Calculated properties

crystal  symmetry  case  theory  remark  formation energy from the elements [eV atom⁻¹]
CoPtNi  P-6m2  -  RPA@PBEsol  doubtful: it includes the strain energy of another functional's geometry  -0.1
monoclinic MoWIr2Co4  Cm, No. 8  2:2 superlattice  PBEsol  -  -0.2